Simulation summary

* Zn6SbIO12 in R-3: r2SCAN+rVV10 E_form -1.40 eV per atom
* Cu2HgIn2S5 in Cm: r2SCAN G 24 GPa, Young's modulus (Y) 64 GPa
* CuGe2Hf2Se6 in Pmn21, orthorhombic: r2SCAN+D4 V/N 23.8 Å³ per atom
* O32Sb2Sn23Sr7 in P1, triclinic, (110) face: r2SCAN γ_surf 0.35 J/m²
* Sr8Ca7HgO16 in Fmmm: r2SCAN0 magnetization M 0.00 μB per atom
* Hf4LiO39ScZr15 in P1, triclinic, (100) face: r2SCAN γ_surf 1.33 J/m²
* Ni3SSe in R3, rhombohedral: PBEsol incompressibility 136 GPa
* La2NiGa2 in Cmcm, (150) surface, no spin: r2SCAN γ_surf 0.93 J/m²